BEEF-vdW gives the (010) surface of Nb3WMo2 (Cm) (6.4 Å film) a density of states within about 0.2 eV of the Fermi energy of 1.140 states/eV per atom.